Formula, Symmetry, Case, Theory, Remark, A_iso(²⁹Si) [MHz], ²⁹Si anisotropic HFCC A_aniso (A∥ = A_iso + 2A_aniso) [MHz]
diamond cubic Si, Fd-3m, "Ni interstitial defect complexed with S on a lattice site (Ni_i–S_Si), charge +1, spin 1/2, about C1 symmetry, nucleus: Si with 1 Ni at 2.28 Å and 3 Si at 2.31 to 2.34 Å, 2.28 Å from the atom with the most spin", DD-PBE0 on HSE06 geometries, the isotropic part lacks core polarization, -22.5, -18.4